Calculated properties

Calculations on CH2CHCH2(ads) on Mo(321) with rev-vdW-DF2 yield a shortest C–Mo bond length between adsorbate and surface of 2.20 Å, a longest C–H bond in the adsorbed species of 1.11 Å and a d_C–C of the adsorbed species of 1.45 Å.